{"compound": "triclinic C18H10Cl2N2O2", "space_group": "P-1", "method": "r2SCAN+rVV10", "stiffness matrix element C11 [GPa]": 20.4, "stiffness matrix element C12 [GPa]": 13.3, "stiffness matrix element C13 [GPa]": 9.6, "stiffness matrix element C22 [GPa]": 61.9, "stiffness matrix element C23 [GPa]": 8.8, "stiffness matrix element C33 [GPa]": 42.6}